gas-phase oxidative addition Ru(PhEt) + HBr → RuH(PhEt)Br, PhEt: ethylbenzene / ωB97X-V / Hirshfeld stockholder charge of the first reactant's ruthenium atom 0.20 e